Simulation summary

HSE06 run on Ni2GaO2(BO3) (Pbam) finished: total magnetic moment per atom = 0.00 μB per atom
r²SCAN+rVV10 run on SbO(AsO4) (#19) finished: theoretical density = 4.69 g/cm³, energy above the lowest-energy combination of other phases = -55 meV per atom, cohesion energy = 4.30 eV atom⁻¹
HSE06 run on pyrochlore Pt2In2O7 finished: calculated smallest direct gap = 3.82 eV, calculated band-gap energy (incl. SOC) = 3.58 eV
G0W0@r²SCAN run on tristrontium tungstate (Sr3WO6) (#148) finished: quasi-particle gap from single-shot GW = 5.39 eV
r²SCAN+U run on NaCa7Ni15O20(PO6)(O2)7 (#6) finished: formation energy from the elements = -1.37 eV atom⁻¹
r2SCAN run on ZrInAl2 (I4/mmm), (110) surface finished: workfunction = 3.90 eV
r2SCAN run on Ta2Au2C (#164), (0001) surface plane finished: surface formation energy = 1.15 J/m^2
r2SCAN run on Zr2W3Os (#166), (20-25) surface plane finished: workfunction = 3.89 eV
r2SCAN run on Li3Mg6HfTaO12 (#22) finished: calculated smallest direct gap = 4.35 eV
r²SCAN+rVV10 run on Ta2NiS6 (#162) finished: average volume per atom = 19.6 A^3/atom
r2SCAN run on TaNbN2 (#186), (10-12) surface plane finished: surface formation energy = 2.84 J/m^2
r²SCAN, from the Fermi surface run on HfCo2Si2 (#57) finished: average plasma frequency = 2.77 eV
r²SCAN+rVV10 run on cesium borohydride (CsBH4) (#216) finished: average volume per atom = 15.9 A^3/atom
r²SCAN, against HSE06's band edges run on La2Pd2O5 (P42/m), N on O's site finished: position of the defect's donor level below E_CBM = 2.35 eV, acceptor level above the VBM = 1.61 eV, deepest defect level measured from the nearest band edge = 1.26 eV, acceptor PL peak energy = 1.13 eV, defect capture barrier Eb (classical) = 0.68 eV
r²SCAN+U run on YCu31O48 (R3) finished: theoretical density = 6.09 g/cm³, energy above the lowest-energy combination of other phases = 205 meV per atom
r²SCAN+rVV10 run on La5Ga2Si2O4Cl2 (#115) finished: rigidity modulus = 39 GPa, Young's modulus = 100 GPa